According to PBEsol, with HSE06's band energies, chalcopyrite silver aluminum selenide (space group I-42d) has an electron weighted mobility μw (mobility × DOS mass^(3/2)) of 42 cm²/Vs and a μn (∥ c) of 650 cm²/Vs.
According to PBEsol, with HSE06's band energies, RbErO2 (space group R-3m) has an electron weighted mobility μw (mobility × DOS mass^(3/2)) of 72 cm²/Vs and an electron mobility μn parallel to c (tetragonal, trigonal or hexagonal symmetry) of 40 cm²/Vs.
At the PBEsol, with HSE06's band energies level, TbHI2 (space group R3m) shows an electron weighted mobility μw (mobility × DOS mass^(3/2)) of 140 cm²/Vs and a μn (∥ c) of 26 cm²/Vs.
At the PBEsol, with HSE06's band energies level, 2H delafossite silver aluminate shows an electron weighted mobility μw (mobility × DOS mass^(3/2)) of 62 cm²/Vs and an electron mobility μn parallel to c (tetragonal, trigonal or hexagonal symmetry) of 220 cm²/Vs.
At the PBEsol, with HSE06's band energies level, AlCd2AgTe4 (space group I-42m) shows an electron weighted mobility μw (mobility × DOS mass^(3/2)) of 45 cm²/Vs and a μn (∥ c) of 1000 cm²/Vs.
According to PBEsol, with HSE06's band energies, CdNdAsO (space group P4/nmm) has an electron weighted mobility μw (mobility × DOS mass^(3/2)) of 30 cm²/Vs and an electron mobility μn parallel to c (tetragonal, trigonal or hexagonal symmetry) of 180 cm²/Vs.
At the PBEsol, with HSE06's band energies level, α-lithium aluminate shows an electron weighted mobility μw (mobility × DOS mass^(3/2)) of 56 cm²/Vs and an electron mobility μn parallel to c (tetragonal, trigonal or hexagonal symmetry) of 120 cm²/Vs.
At the PBEsol, with HSE06's band energies level, Ag3K3As2 (space group R-3m) shows an electron weighted mobility μw (mobility × DOS mass^(3/2)) of 38 cm²/Vs and an electron mobility μn parallel to c (tetragonal, trigonal or hexagonal symmetry) of 29 cm²/Vs.
At the PBEsol, with HSE06's band energies level, Bi2OSe2 (space group P4/nmm) shows an electron weighted mobility μw (mobility × DOS mass^(3/2)) of 310 cm²/Vs and an electron mobility μn parallel to c (tetragonal, trigonal or hexagonal symmetry) of 10 cm²/Vs.
At the PBEsol, with HSE06's band energies level, TbZnSbO (space group P4/nmm) shows an electron weighted mobility μw (mobility × DOS mass^(3/2)) of 57 cm²/Vs and an electron mobility μn parallel to c (tetragonal, trigonal or hexagonal symmetry) of 23 cm²/Vs.
At the PBEsol, with HSE06's band energies level, chalcopyrite silver aluminum telluride shows an electron weighted mobility μw (mobility × DOS mass^(3/2)) of 68 cm²/Vs, a product of the hole mobility and the 3/2 power of the relative DOS effective mass of 71 cm²/Vs, a μh ⊥ c (tetragonal, trigonal or hexagonal) of 150 cm²/Vs, an electron mobility μn parallel to c (tetragonal, trigonal or hexagonal symmetry) of 1300 cm²/Vs and a μ_amb of 316 cm²/Vs.
According to PBEsol, with HSE06's band energies, BaHfN2 (space group P4/nmm) has an electron weighted mobility μw (mobility × DOS mass^(3/2)) of 74 cm²/Vs and an electron mobility μn parallel to c (tetragonal, trigonal or hexagonal symmetry) of 0.0 cm²/Vs.
According to PBEsol, with HSE06's band energies, SnBaLi2Te4 (space group I-42m) has an electron weighted mobility μw (mobility × DOS mass^(3/2)) of 23 cm²/Vs and an electron mobility μn parallel to c (tetragonal, trigonal or hexagonal symmetry) of 130 cm²/Vs.
At the PBEsol, with HSE06's band energies level, AgBaSeF (space group P4/nmm) shows an electron weighted mobility μw (mobility × DOS mass^(3/2)) of 12 cm²/Vs and a μn (∥ c) of 53 cm²/Vs.
According to PBEsol, with HSE06's band energies, ZnGa2GeN4 (space group I-42m) has an electron weighted mobility μw (mobility × DOS mass^(3/2)) of 150 cm²/Vs and a μn (∥ c) of 1600 cm²/Vs.
According to PBEsol, with HSE06's band energies, magnesium germanium arsenide (space group I-42d) has an electron weighted mobility μw (mobility × DOS mass^(3/2)) of 130 cm²/Vs, a product of the hole mobility and the 3/2 power of the relative DOS effective mass of 110 cm²/Vs, a μh ⊥ c (tetragonal, trigonal or hexagonal) of 390 cm²/Vs, an electron mobility μn parallel to c (tetragonal, trigonal or hexagonal symmetry) of 4100 cm²/Vs and a μ_amb of 973 cm²/Vs.
At the PBEsol, with HSE06's band energies level, rocksaline MoMgN2 shows an electron weighted mobility μw (mobility × DOS mass^(3/2)) of 770 cm²/Vs and an electron mobility μn parallel to c (tetragonal, trigonal or hexagonal symmetry) of 0.0 cm²/Vs.
According to PBEsol, with HSE06's band energies, tungsten diselenide (space group R3m) has an electron weighted mobility μw (mobility × DOS mass^(3/2)) of 1200 cm²/Vs, a product of the hole mobility and the 3/2 power of the relative DOS effective mass of 230 cm²/Vs, a μh ⊥ c (tetragonal, trigonal or hexagonal) of 500 cm²/Vs, an electron mobility μn parallel to c (tetragonal, trigonal or hexagonal symmetry) of 1600 cm²/Vs and a μ_amb of 634 cm²/Vs.
At the PBEsol, with HSE06's band energies level, TbZnPO (space group P4/nmm) shows an electron weighted mobility μw (mobility × DOS mass^(3/2)) of 27 cm²/Vs and an electron mobility μn parallel to c (tetragonal, trigonal or hexagonal symmetry) of 30 cm²/Vs.
At the PBEsol, with HSE06's band energies level, WLi2S4 (space group P-42m) shows an electron weighted mobility μw (mobility × DOS mass^(3/2)) of 52 cm²/Vs and an electron mobility μn parallel to c (tetragonal, trigonal or hexagonal symmetry) of 40 cm²/Vs.
At the PBEsol, with HSE06's band energies level, rhombohedral perovskite AlBiO3 shows an electron weighted mobility μw (mobility × DOS mass^(3/2)) of 73 cm²/Vs and a μn (∥ c) of 61 cm²/Vs.
At the PBEsol, with HSE06's band energies level, aluminum sulfide (space group R-3c) shows an electron weighted mobility μw (mobility × DOS mass^(3/2)) of 95 cm²/Vs and an electron mobility μn parallel to c (tetragonal, trigonal or hexagonal symmetry) of 160 cm²/Vs.
According to PBEsol, with HSE06's band energies, CuMg2AlSe4 (space group I-42m) has an electron weighted mobility μw (mobility × DOS mass^(3/2)) of 44 cm²/Vs and a μn (∥ c) of 570 cm²/Vs.